DFT results

HfO₂(-111) (monoclinic, hydroxylated, 2.3 terminal OH nm⁻² + 2.3 bridging OH nm⁻²), surface Hf atom (bonded to 6 O, and to O of the adsorbate; 1.9 Å below the adsorbate-free surface's top heavy atom; one of 2 alike) beside intact adsorbed tricarbonyl(2,3-dimethylbutadiene)ruthenium, adsorbate coverage of 0.76 per nm² by r²SCAN+rVV10 => shortest bond length Hf-O 2.00 Å, longest bond length Hf-O 2.24 Å, bond length Hf-O (to the adsorbate) 2.48 Å